First-principles data

Calculations on TlCaSbCl<sub>6</sub> [P312, no. 149] with DFT-PBEsol yield a hole mass (harmonic mean over directions) of 1.450 m_e, a shear modulus (Hill average) of 5.52 GPa, a Young's modulus (Hill average) of 14.85 GPa, an elastic constant C11 of 30.89 GPa, an elastic constant C12 of 19.69 GPa and an elastic constant C13 of 12.04 GPa.